Within r²SCAN ΔSCF on r²SCAN+rVV10 geometries, a surface Zn atom (bonded to 4 O; 1.3 Å below the adsorbate-free surface's top heavy atom) beside the adsorbed product of the step OH* + HCOOH → O2CH* + H2O on hydroxylated (0001) surface of wurtzite ZnO with 5.6 bridging OH groups per nm² (coverage 0.92 per nm²) (remark: the slab has an unscreened polarization field; the product may have lower forms) is found to have a core-hole screening contribution to the Zn 2p3/2 BE shift relative to the substrate signal of 0.21 eV.